The (101) surface of Sr2CuO2(CO3) (I4/m) (ending in Cu2O2 over O, from the bulk band edges) was studied in DFT-r2SCAN, where its CBM depth below vacuum equals 4.3 eV.
The (101̄0) surface plane of CaMg₂Bi₂ (P3̄m1) (terminated by a half layer of Ca over MgBi, from the bulk band edges) was studied in r2SCAN+rVV10, where its CBM depth below vacuum equals 2.2 eV.